Simulation summary

Formula & Space group & System & Theory & Remark & Result \\
\hline
dissociative attachment process e + SiH(NH₂) → H + Si(NH₂)⁻ in the gas phase & - & - & CCSD(T)//ωB97X-D3(BJ) & not checked against measurements; a ground state's spin is unsure & thermodynamic energy threshold E_thr at 0 K 3.17 eV \\
densified non-crystalline SiO₂ & - & one NH3 molecule, single-cell bottleneck in a ring containing 10 silicon and 10 oxygen atoms, center-to-nearest-atom distance 1.52 Å in the pristine glass, closest approach 1.79 Å between H and O & r²SCAN+rVV10 & not checked against measurements; the glass is a bond-switching model; one of the path's saddles is unconfirmed, so the barrier may be too low; a lower path may be missing & percolation barrier for permeation through the glass, measured from the free gas 0.93 eV; activation energy for diffusion, from the most stable site to the top of the easiest path through the glass 1.73 eV; ΔZPE (permeation barrier) 0.18 eV \\
SiClN(C(CH₃)(NCH₃))(CH₃)_ad → SiN(C(CH₃)(NCH₃))(CH₃)_ad + Cl_ad at the silicon-terminated (011) surface of MnP-structured RhSi (b < a < c) & - & - & rev-vdW-DF2 & not checked against measurements & reaction energy with each species adsorbed separately -0.03 eV \\
Si & Fd3̄m & Cu interstitial at an extrinsic (111) SF, charge q = +1, vs. its ground-state bulk site & HSE06 on r²SCAN geometries (VASP) & not checked against measurements; the reference site may not be converged & site energy ΔE for 4-fold Si coordination, 0.4 Å from the central plane of the planar defect -0.040 eV \\
amorphous mixed oxide of indium, gallium and zinc in the atomic proportions 1:1:4 & - & H atom (of a hydroxyl; nearest O at 0.979 and 1.72 Å; its O has Zn at 1.96 Å (which has 4 O), Zn at 1.99 Å (5 O), In at 2.21 Å (4 O)) at interstitial H (charge -1; as a hydroxyl; nearest metals Zn at 2.4 Å, Zn at 2.6 Å, Zn at 2.6 Å, Ga at 2.7 Å and In at 2.7 Å) & LAK on r²SCAN geometries & such values missed their lab check, which had only other elements; a learned potential made the glass; the structure isn't a minimum in HSE06; it may ionize in a larger cell; metals trap two of the electrons, and in HSE06 such forms are almost never as stable as charge +1 & ²H NMR quadrupolar coupling parameter C_Q 0.238 MHz; electric field gradient asymmetry parameter 0.03 \\
a-MoO₃ surface (4.1 OH nm⁻²) representing the native oxide of molybdenum & - & reaction O-H* + MoO2Cl2 → O-MoO2Cl* + HCl at a full inhibitor layer of aniline (bound by aniline + OH* → C6H6N* + H2O; 2.7 per nm²), less one molecule per cell,, 1.46 nm² of surface per supercell & r²SCAN+rVV10 & not checked against measurements; one patch of a glass that a learned potential made & E(separated products) − E(separated reactants) -0.23 eV \\
the aqueous equilibrium [NbO(OH)4(H2O)]⁻ + C3H4O4 ⇌ [NbO(C3H2O4)(OH)2(H2O)]⁻ + 2 H2O & - & ligand, in any protonation state: malonate & ωB97M-V/SMD//B3LYP-D4 with no outer waters & not checked against measurements, and ωB97M-V/SMD's mean absolute error on binding constants is 8.1 log units & decadic logarithm of Keq at 25 °C 13.1; standard free energy of reaction (ΔG°_r, 25 °C) -74.6 kJ mol⁻¹ \\
Cu₂Lu & Imma & r2SCAN-relaxed structure, a < b < c & r²SCAN with spin–orbit coupling + Boltzmann transport with a constant mean free path & the same calculation in r2SCAN missed its lab check & low-field Hall coefficient R0 for H ∥ a at T = 295 K -0.624 ×10⁻¹⁰ m³/C; weak-field ordinary Hall coefficient at 295 K with the magnetic field along the b axis 0.346 ×10⁻¹⁰ m³/C; ordinary weak-field Hall coefficient at 295 K with the field along the c axis (negative for electron-like carriers) 1.48 ×10⁻¹⁰ m³/C; ordinary RH at 295 K (low-field limit, directional average, negative if electron-like) 0.401 ×10⁻¹⁰ m³/C \\
wurtzite Al0.67Sc0.33N with Gd on 4.17% of the cation sites & - & stress-free, one quasi-random Al30Sc16Gd2N48 cell & r²SCAN+rVV10 & - & longitudinal bulk acoustic wave velocity along the c axis, open circuit 8.30 km/s \\
interstitial oxygen in low-density amorphous InGaZnO₄ (5.24 g/cm³) & - & site forming a peroxide O–O dimer in charge state 0, first O bound to In (2.14 Å) and In (2.15 Å), second to Zn (2.04 Å) and In (2.28 Å) & hybrid DFT (HSE06) & a learned potential made the glass; not checked against measurements, and a related check on crystals missed; a single hole may be bound too weakly; one site in one model; includes a lasting rearrangement of the glass & correlation energy U -0.96 eV \\
Si dangling bond (backed by two Ge and one O) with added F near the interface of HfO2/SiO2 on Si0.75Ge0.25(001) strained to Si & - & lower Si₀.₇₅Ge₀.₂₅ (001) face against SiO₂, interface 4, 0.4 Å into Si₀.₇₅Ge₀.₂₅ & DFT (r2SCAN) & one site in one model; the site was built around H, so may be tight; a lower structure may be missing; not checked against measurements & energy required to remove the F atom to a free neutral atom at fixed defect charge 0 6.37 eV; F binding energy Eb (free-atom reference, EF at the Si₀.₇₅Ge₀.₂₅ VBM, positive = bound) 6.37 eV; fluorine binding energy referenced to the isolated atom (Fermi energy at the center of the Si₀.₇₅Ge₀.₂₅ bandgap, positive if favorable) 6.37 eV; Eb vs. free F atom (EF = Ec of Si₀.₇₅Ge₀.₂₅, > 0 if bound) 6.28 eV \\
gaseous AlMe(O2CH) & - & name: (formato)(methyl)aluminium & ωB97M-V//ωB97X-D3(BJ) & - & Al 3p contribution to the orbital from which the electron is removed in vertical ionisation 39 %; Al 3s contribution to the orbital from which the electron is removed in vertical ionisation 33 %; C 2p contribution to the orbital from which the electron is removed in vertical ionisation 12 %; O 2p contribution to the orbital from which the electron is removed in vertical ionisation 4 %; fraction of the orbital vacated by vertical ionization not spanned by the occupied free-atom shells 7 %; r_rms (ionized orbital, vertical ionization) 1.8 angstrom \\
MoO adsorbed on Mo(321) precovered with 16.2 Si per nm² & - & 1.11 nm² cell & rev-vdW-DF2 & this method missed its lab check on clean surfaces & formation energy, ΔE_form, using solid Mo, H₂O gas and H₂ gas as references -0.70 eV; E_ads − E_ads(clean surface), positive if weaker 0.78 eV \\
gas-phase reaction ZnCl(O2CH) → ZnHCl + CO2 & - & - & ωB97M-V//PBE0-D3(BJ) & not checked against measurements & ΔH‡_298K for a single step 149.5 kJ mol⁻¹; Δ‡G (one step, 298 K, 1 bar) 148 kJ mol⁻¹; Δ‡G (one step, 500 K, 1 bar) 147 kJ mol⁻¹; Δ‡G (one step, 700 K, 1 bar) 147 kJ mol⁻¹ \\
GaAs & F-43m & slip by 1/2[1-10] on (111), in the shuffle set, with 2×10²⁰ free holes per cm³ & HSE06 on r²SCAN geometries & not checked against measurements; the cell has little or no gap & unstable stacking fault energy γ_usf with relaxation only normal to the slip plane 1342 mJ/m² \\
L12 NbRu3 & Pm-3m & - & RPBE & - & lattice parameter a 3.913 angstrom \\
bare Si0.5Ge0.5(100), with buckled dimers (p(2×2)) & - & etch step Cl2(g) → Cl (on 1 Ge) + Cl (on 1 Si) (Cl2 breaking its Cl-Cl bond), simulation box with 1.22 nm² in-plane area & HSE06-D3(BJ)//r²SCAN+rVV10 & its k-points omit Γ, so the gap may be too wide; one random arrangement of the alloy & theoretical gap between the highest occupied and lowest unoccupied levels of the thin slab before reaction, including surface states 0.92 eV; E_HOMO − E_vac of the slab before reaction -5.43 eV; E_LUMO − E_vac of the slab before reaction -4.51 eV; theoretical gap between the highest occupied and lowest unoccupied levels of the thin slab with adsorbed products, including surface states 1.02 eV \\
gas-phase dissociation SnH3(NHtBu)⁻ → SnH3⁻ + NHtBu & - & - & ωB97M-V//ωB97X-D3(BJ) & not checked against measurements; the ion is at best metastable & dissociation energy (T = 0 K) 0.71 eV \\
AlN(0001) surface with 3/4 ML NH₂ and 1/4 ML NH₃ atop Al, after substitution of Br for 9.0 NH₂ per nm² & - & periodic surface cell, 1.00 nm² in area & HSE06//r²SCAN+rVV10 & a rebuilt layer, which a real surface needn't reach; the polar slab has an unscreened field & change in vacuum level on surface modification, aligned to the potential in the slab interior 2.57 eV \\
cyclo[C(CH₂CH₃)CH₂CH₂CH₂CH₂CH₂]* + * → cyclo[C(CH₂CH₃)CH₂CH₂CH₂CH₂CH]* + H* over Ru(101̄5) & - & - & RPBE//rev-vdW-DF2 & - & Ea from the adsorbed reactant 0.14 eV \\
conversion of Al(N(CH₃)₂)3 and RuF₅ into Al(N(CH₃)₂)3F and RuF₄ (all adsorbed) on the aluminum-terminated (100) face of RuAl & - & - & RPBE//rev-vdW-DF2 & the saddle has no imaginary mode on a rigid slab; further bonds break past the saddle & activation energy Ea (reference: reactants adsorbed separately) 0.42 eV \\
F⁻ production by DEA to gas-phase SiF₂(OH) with SiF(OH) as the neutral fragment & - & - & CCSD(T)//ωB97X-D3(BJ) & not checked against measurements & thermodynamic energy threshold E_thr at 0 K 1.17 eV \\
Cl–Xe pair (neutral atoms, isolated) & - & most stable electronic state found, E = 0 for the dissociated atoms & scalar-relativistic LDA & not checked against measurements & interaction energy at a separation of 1.2 Å 81.69 eV; interaction energy at a separation of 1.3 Å 55.16 eV; interaction energy at a separation of 1.4 Å 37.14 eV; interaction energy at a separation of 1.5 Å 25.10 eV; interaction energy at a separation of 1.6 Å 17.07 eV; interaction energy at a separation of 1.8 Å 7.709 eV \\
hydrolysis in liquid water of the Si–O linkage of a Si(CH₃)(OH)₂-OSiH₃ cluster representing a low-dielectric-constant organosilicate & - & 3 additional explicit water molecules, pure water, associative mechanism & PBE0-D3(BJ)/SMD//B3LYP-D4 & this method missed its lab check & effective activation Gibbs energy at 25 °C (maximum rise above the lowest preceding minimum, reactants included) 102.9 kJ mol⁻¹; per-bond log10 TST rate (rate in s⁻¹) in water alone at T = 25 °C -5.2 \\